Simulation summary

[DFT (r2SCAN)] luzonite Ga₃AlAs₄, Rh_Ga center, ordered phase of the alloy: Bader charge of the Rh atom in charge state +2 = -0.04 e, Bader charge of the Rh atom in charge state +1 = -0.03 e, Bader charge of the Rh atom in charge state -2 = -0.14 e
[DFT (r2SCAN)] baddeleyite-type HfO₂, Rh_Hf center: Bader charge of the Rh atom in charge state -5 = -0.19 e